When La3ZnCrS7 [P63] is calculated with Boltzmann equation in r2SCAN (remark: without scattering by spins), the maximum-to-minimum directional phonon thermal conductivity ratio at 300 K from the r²SCAN functional is 2.18, the smallest principal value of the lattice thermal conductivity tensor at 300 K calculated with the r²SCAN functional is 1.47 W/m·K and the orientation-averaged phonon thermal conductivity at 300 K from r²SCAN Boltzmann transport calculations is 2.04 W/m·K.
When Cu₂SnSe₂S [Cmc2₁, no. 36] is calculated with Boltzmann equation in r2SCAN (remark: without scattering by electrons), the maximum-to-minimum directional phonon thermal conductivity ratio at 300 K from the r²SCAN functional is 1.16, the smallest principal value of the lattice thermal conductivity tensor at 300 K calculated with the r²SCAN functional is 5.13 W/m·K and the orientation-averaged phonon thermal conductivity at 300 K from r²SCAN Boltzmann transport calculations is 5.50 W/m·K.
When Cu₂HgSnSeS₃ [Cm, no. 8] is calculated with Boltzmann equation in r2SCAN (remark: without scattering by electrons), the maximum-to-minimum directional phonon thermal conductivity ratio at 300 K from the r²SCAN functional is 1.41, the smallest principal value of the lattice thermal conductivity tensor at 300 K calculated with the r²SCAN functional is 1.40 W/m·K and the orientation-averaged phonon thermal conductivity at 300 K from r²SCAN Boltzmann transport calculations is 1.77 W/m·K.
When kappa-phase Zr₉Mo₄O₃ is calculated with Boltzmann equation in r2SCAN (remark: without scattering by electrons; metallic, and in good metals electrons carry most of the heat; the lattice part leaves out scattering by electrons, so may be too high), the maximum-to-minimum directional phonon thermal conductivity ratio at 300 K from the r²SCAN functional is 1.36, the smallest principal value of the lattice thermal conductivity tensor at 300 K calculated with the r²SCAN functional is 8.84 W/m·K and the orientation-averaged phonon thermal conductivity at 300 K from r²SCAN Boltzmann transport calculations is 9.90 W/m·K.
We ran Boltzmann equation in r2SCAN on CsGdS₄ [P4/nbm, no. 125] (remark: without scattering by spins) and found that its maximum-to-minimum directional phonon thermal conductivity ratio at 300 K from the r²SCAN functional is 2.24, its smallest principal value of the lattice thermal conductivity tensor at 300 K calculated with the r²SCAN functional is 1.40 W/m·K and its orientation-averaged phonon thermal conductivity at 300 K from r²SCAN Boltzmann transport calculations is 2.56 W/m·K.
When Mg₅VO₆ [C2/m, no. 12] is calculated with Boltzmann equation in r2SCAN (remark: without scattering by spins), the maximum-to-minimum directional phonon thermal conductivity ratio at 300 K from the r²SCAN functional is 1.2, the smallest principal value of the lattice thermal conductivity tensor at 300 K calculated with the r²SCAN functional is 28.01 W/m·K and the orientation-averaged phonon thermal conductivity at 300 K from r²SCAN Boltzmann transport calculations is 30.43 W/m·K.
When UWO5 [P2221] is calculated with Boltzmann equation in r2SCAN (remark: without scattering by electrons or spins), the maximum-to-minimum directional phonon thermal conductivity ratio at 300 K from the r²SCAN functional is 1.45, the smallest principal value of the lattice thermal conductivity tensor at 300 K calculated with the r²SCAN functional is 7.76 W/m·K and the orientation-averaged phonon thermal conductivity at 300 K from r²SCAN Boltzmann transport calculations is 9.48 W/m·K.
We ran Boltzmann equation in r2SCAN on MnIrO₄ [I4₁md, no. 109] (remark: without scattering by spins) and found that its maximum-to-minimum directional phonon thermal conductivity ratio at 300 K from the r²SCAN functional is 1.22, its smallest principal value of the lattice thermal conductivity tensor at 300 K calculated with the r²SCAN functional is 43.79 W/m·K and its orientation-averaged phonon thermal conductivity at 300 K from r²SCAN Boltzmann transport calculations is 47.00 W/m·K.
We ran Boltzmann equation in r2SCAN on Mg₄CdSe₅ [P3m1, no. 156] and found that its maximum-to-minimum directional phonon thermal conductivity ratio at 300 K from the r²SCAN functional is 2.62, its smallest principal value of the lattice thermal conductivity tensor at 300 K calculated with the r²SCAN functional is 4.17 W/m·K, its r2SCAN average phonon linewidth-to-frequency ratio at 300 K is 1.1 % and its orientation-averaged phonon thermal conductivity at 300 K from r²SCAN Boltzmann transport calculations is 8.68 W/m·K.
When GdBiO₃ [R-3, no. 148] is calculated with Boltzmann equation in r2SCAN (remark: without scattering by spins), the maximum-to-minimum directional phonon thermal conductivity ratio at 300 K from the r²SCAN functional is 1.19, the smallest principal value of the lattice thermal conductivity tensor at 300 K calculated with the r²SCAN functional is 2.85 W/m·K and the orientation-averaged phonon thermal conductivity at 300 K from r²SCAN Boltzmann transport calculations is 3.20 W/m·K.
When Ce₆PaO₁₂ [R-3, no. 148] is calculated with Boltzmann equation in r2SCAN (remark: without scattering by electrons or spins; metallic, and in good metals electrons carry most of the heat; the lattice part leaves out scattering by electrons, so may be too high), the maximum-to-minimum directional phonon thermal conductivity ratio at 300 K from the r²SCAN functional is 1.16, the smallest principal value of the lattice thermal conductivity tensor at 300 K calculated with the r²SCAN functional is 4.70 W/m·K and the orientation-averaged phonon thermal conductivity at 300 K from r²SCAN Boltzmann transport calculations is 4.95 W/m·K.
When ZrTi₃In₂N₂ [P3m1, no. 156] is calculated with Boltzmann equation in r2SCAN (remark: without scattering by electrons; metallic, and in good metals electrons carry most of the heat; the lattice part leaves out scattering by electrons, so may be too high), the maximum-to-minimum directional phonon thermal conductivity ratio at 300 K from the r²SCAN functional is 3.29, the smallest principal value of the lattice thermal conductivity tensor at 300 K calculated with the r²SCAN functional is 6.20 W/m·K and the orientation-averaged phonon thermal conductivity at 300 K from r²SCAN Boltzmann transport calculations is 15.68 W/m·K.